DFT results

With rev-vdW-DF2//r²SCAN+rVV10, we obtain for the reaction Ni(CH3)2* → Ni vacancy + Ni(CH3)2(g) at a top Ni atom (originally bonded to 5 Cl) on (10-14) NiCl2 (1.44 nm² cell) (remark: not checked against measurements; another spin state is close in energy; includes a rearrangement of the surface; its electronic state is in doubt) an etch product desorption energy of 2.30 eV. Calculations on SiCl4 adsorbed on fluorinated rutile SnO2(110), with 4.7 terminal F and 4.7 bridging F per nm² (coverage 0.78 per nm², intact) with r²SCAN+rVV10 (remark: not checked against measurements; depends on the slab's thickness; at best metastable, as a reacted form is lower in r2SCAN+rVV10) yield an electronic adsorption energy ΔE_ads, exothermic negative of -0.45 eV. With ωB97M-V//ωB97X-D3(BJ), we obtain for the gas-phase dissociative ionization e⁻ + IrO2 → IrO + O⁺ + 2 e⁻ (remark: not checked against measurements; includes a large, rough spin-orbit shift; a ground state's spin is unsure) a 0 K thermochemical threshold energy of 19.01 eV. With RPBE//r²SCAN+rVV10, we obtain for the reaction Zr(hfac)3* + F* → Zr vacancy + ZrF(hfac)3(g) at a top Zr atom (originally bonded to already come out onto the surface, 6.4 Å from its site, and has 6 F) on fluorinated monoclinic ZrO2(-111), with 18.0 F per nm² (in a rebuilt form of the surface, 1.33 nm² cell) (remark: not checked against measurements; crowded by its periodic images; the surface has many rebuilt forms, and lower ones may exist; the surface is metastable, as it has a lower form) an etch product desorption energy of -0.78 eV. With rev-vdW-DF2, we obtain for an ordered monolayer of the thiol C18H38S (R-SH → RS* + ½ H2, R = octadecyl) on pristine TiN(100) (4.48 molecules per nm², 2 per cell) (remark: this kind of calculation missed its lab check; such tilts were far too large) an average inclination of the tails to the substrate normal of 40 deg. With PBEsol ΔSCF on r²SCAN+rVV10 geometries, we obtain for an O atom (in CO2; bonded to C, and to In of the surface) of reacted CO2 (turned into CHO3 (with OH from the slab, on In and Zn)) on amorphous InGaZnO4 with 6.9 OH per nm² (coverage 0.86 per nm²) (remark: its lab check passed, but had no case like this; one small patch, and a learned potential made the glass; the surface is metastable, as it has a lower form; other products may be lower) an O 1s core-electron binding energy (CEBE) from the adsorbate-free substrate's vacuum level on a scale anchored to one measured line of 536.95 eV and an O 1s chemical shift referenced to the substrate's own O 1s line of 2.30 eV. Calculations on the gas-phase dissociative ionization e⁻ + CHClI2 → CHClI⁺ + I + 2 e⁻ with PBE0-D3(BJ)//ωB97X-D3(BJ) yield a 0 K thermochemical threshold energy of 9.87 eV. With r²SCAN-D4//ωB97X-D3(BJ), we obtain for the vapor-phase ligand metathesis of Rh(CH2CHCH2)3 with SiCl4 giving Rh(CH2CHCH2)2Cl and SiCl3CH2CHCH2 (remark: not checked against measurements; part of the path wasn't followed, so the barrier may be higher) a ΔH‡ (298 K, singlet path, vs. separated reactants) of 102.7 kJ/mol. Calculations on H adatom on Ir(111) precovered with 6.8 I atoms per nm² (1.03 nm² cell) with r²SCAN+rVV10//rev-vdW-DF2 (remark: the same calculation in rev-vdW-DF2 missed its lab check on clean surfaces) yield a formation energy with H2(g) as the reference state of -0.09 eV and an E_ads − E_ads(clean surface), positive if weaker of 0.53 eV. With PBE0-D3(BJ)//ωB97X-D3(BJ), we obtain for the dissociative (e,2e) reaction of gas-phase FeH2(CO)4 leading to neutral FeH(CO)4 and the H⁺ ion (remark: not checked against measurements) a 0 K thermochemical threshold energy of 16.25 eV. With r²SCAN+rVV10//rev-vdW-DF2, we obtain for SiClCH3 adsorbed on W(110) (remark: the same calculation in rev-vdW-DF2 missed its lab check; some starts fell apart, so it may be short-lived) a formation energy referenced to gas-phase CH4, SiH4, HCl and H2 of -2.13 eV. Calculations on an O atom occupying a C lattice site neighboring an O atom occupying a C lattice site in 4H-silicon carbide (4H polytype, charge +1, spin 1/2, on the hexagonal site of C and the hexagonal site of C, about C1 symmetry, nucleus: Si with 1 O at 1.68 Å, 2 C at 1.87 to 1.88 Å and 1 Si at 2.36 Å, 3.06 Å from the atom with the most spin) with hybrid DFT (HSE06) (remark: this charge is never the stable one; the isotropic part lacks core polarization) yield a weakest principal silicon-29 hyperfine coupling of -44.3 MHz, a ²⁹Si principal hyperfine coupling constant (intermediate in magnitude) of -45.3 MHz and a ²⁹Si A-tensor eigenvalue of greatest magnitude of -73.3 MHz. With r²SCAN+rVV10, we obtain for SO2 on Si(100)-(2×1) bearing an OH–H pair on every dimer in the same-side (non-alternating) arrangement along the row (coverage 0.85 per nm², reacted: 2 of its O on 1 Si, inserted into a surface bond, and in the surface 1 Si-Si bond opened) (remark: not checked against measurements; other products may be lower) a reactive adsorption energy E_ads vs. gas-phase adsorbate (more negative = stronger binding) of -1.76 eV. With r²SCAN + transition-state theory with a kT/h prefactor, we obtain for V_O near the GeO2/Ge(001) interface (0.6 Å into the amorphous GeO2 from interface 1, total charge +1, reaction: among the atoms of Ge-H-Ge, a step that breaks Ge-H and forms Ge-Ge and O-H) (remark: one path at one site in one model; a more direct path may be much lower; may include a change elsewhere in the stack; more than one step, with one saddle converged; the products have a lower arrangement; not checked against measurements) a log10 kr (s⁻¹, ZPE-corrected, T = 125 °C) of 2.5 and a log10 kr (s⁻¹, ZPE-corrected, T = 400 °C) of 7.0. With r²SCAN+rVV10, we obtain for Ce-doped polar orthorhombic HfO2 (Pca2₁) with Ce on 6.25% of cation sites ((001) film at +2% biaxial strain, one quasi-random Hf30Ce2O64 cell, lowest unconstrained path found for polarization reversal in 32 formula units) (remark: not checked against measurements; the path passes a structure below both polar states; its saddle is one of uniform reversal) a polarisation switching barrier of 17.7 meV per formula unit. Calculations on the reaction CHCHCCH* → CHCHC* + CH* on Rh(111) with RPBE//rev-vdW-DF2 (remark: not checked against measurements) yield a surface reaction energy ΔE, each adsorbate in its own cell of -0.09 eV. With scalar-relativistic LDA, we obtain for a neutral Se atom interacting with a neutral Sr atom in vacuum (lowest electronic state found, relative to the separate atoms) (remark: not checked against measurements) a pair interaction energy at an interatomic distance of 0.7 Å of 634.7 eV, a pair interaction energy at an interatomic distance of 0.8 Å of 387.7 eV, a pair interaction energy at an interatomic distance of 0.9 Å of 249.9 eV, a pair interaction energy at an interatomic distance of 1 Å of 165.7 eV, a pair interaction energy at an interatomic distance of 1.1 Å of 110.8 eV and a pair interaction energy at an interatomic distance of 1.2 Å of 74.11 eV. With HSE06//r²SCAN+rVV10, we obtain for the reaction H2O(g) → O(surface) + H2(g) on slab of Si0.5Ge0.5(100)-(2×1) with each dimer atom's dangling bond saturated by one Cl and a further 6.5 O atoms adsorbed per nm² (1.23 nm² cell) (remark: r2SCAN+rVV10 missed its lab check on metals; a rebuilt layer, which a real surface needn't reach; one random arrangement of the alloy) a mean energy of reaction for building up this coverage from zero of -1.05 eV. With LAK + Landauer transport, we obtain for the Ru-doped Σ19 (116)[1-10] symmetric tilt grain boundary of bcc Mo (substituting for Mo, 1.63 solute atoms per nm²) (remark: the same calculation in r2SCAN missed its lab check on pure metals' clean boundaries; may not be converged) a change in specific resistance relative to the clean grain boundary of -0.016 fΩ m², an ASR (area-specific resistance) of 0.881 fΩ m², a mean electron reflectivity of 51.2 % and a ballistic Landauer conductance per unit area of 0.5810 ×10¹⁵ S/m². Calculations on the aqueous conversion of [Sb(H2SiO4)(OH)2(H2O)]⁻ (seesaw, singlet, ligand bound by 1 O, protonated at O ×2) to [Sb(H2SiO4)(OH)2]⁻ (trigonal pyramidal, singlet, ligand bound by 1 O, protonated at O ×2) (balanced by liquid water; ligand, in any protonation state: silicate) with LC-ωPBE-D3(BJ)/SMD//B3LYP-D4 with no outer waters (remark: not checked against measurements) yield a ΔG°(25 °C) of -1.4 kJ/mol. Calculations on the 180° ferroelectric domain wall parallel to (100) in the polar orthorhombic (Pca2_1) phase of ZrO2 (with the tetragonal pattern kept and the polar layers shifted by half a cell, at -1% biaxial strain across the polar axis) with r²SCAN+rVV10 (remark: not checked against measurements) yield a theoretical energy band gap (of a single domain, on the supercell's k-mesh) of 4.39 eV, a theoretical energy band gap (with the walls, on the supercell's k-mesh) of 4.43 eV, a VBM shift relative to a single domain of 0.02 eV and a ΔEc relative to a single domain of 0.06 eV. Calculations on atomic hydrogen on an unsupported WSe2 monolayer (coverage 0.66 per nm²) with ωB97M-V//r²SCAN+rVV10 (remark: not checked against measurements) yield an electronic adsorption energy ΔE_ads, exothermic negative of -1.01 eV and an Ead referenced to 0.5 H2 of 1.35 eV. Calculations on gaseous MoOCl4 (name: tetrachlorooxomolybdenum) with ωB97M-V without VV10//ωB97X-D3(BJ) (remark: not checked against measurements) yield a static isotropic electronic polarizability α_iso of 16.2 Å³. Calculations on CF3C2H4SH adsorbed on amorphous SiO2 with 4.1 OH per nm² (1.45 nm² cell, gas at 10 Pa) with transition-state theory on ωB97M-V//r²SCAN+rVV10 (remark: not checked against measurements; one patch of a glass that a learned potential made; the slab has a lower form) yield a log10 of the equilibrium fractional coverage of the molecular (non-dissociated) precursor state at 250 °C, ignoring its reactions of -6.1.